DFT results

According to GGA-PBEsol, a (010) slab of lanthanum yttriate (≈8-Å-thick layer with the outermost La substituted by Sc, indices in the ordered crystal's lattice basis) has a theoretical band gap of 2.85 eV.
Measurements on SrHfO3 (Pm-3m) find a band gap of 6.1 eV (cubic perovskite). At the GGA-PBEsol level, cubic strontium hafnium oxide shows a theoretical band gap of 3.69 eV.
At the PBE0@PBE level, orthorhombic GeSiO4 (Cmmm) shows a theoretical band gap of 5.81 eV.
In the lab, bulk AlP (zincblende, F-43m) shows a band gap of 2.45 eV (298 K, indirect). According to HSE06@PBE, the (10-10) surface of wurtzite AlP (P63mc) (6.7 Å film) has a theoretical band gap of 2.54 eV.